Simulation summary

With PBEsol on HSE06 geometries, we obtain for a defect pair of C on the N site and Ge on the Al site in aluminium nitride (Q = -1, S = 1/2, point group ~Cs) (remark: this charge is never the stable one) a N↑ − N↓ summed over all Al atoms of 0.23 electrons, a N↑ − N↓ summed over all C atoms of 0.01 electrons, a N↑ − N↓ summed over all Ge atoms of 0.24 electrons and a N↑ − N↓ summed over all N atoms of 0.53 electrons. Calculations on Mg on Al's site next to Y on Al's site in α-Al2O3 (space group R-3c) (charge +1, spin 1, about C1 symmetry) with PBEsol on HSE06 geometries yield a N↑ − N↓ summed over all Al atoms of -0.02 electrons, a N↑ − N↓ summed over all Mg atoms of 0.00 electrons, a N↑ − N↓ summed over all O atoms of 2.00 electrons and a N↑ − N↓ summed over all Y atoms of 0.02 electrons.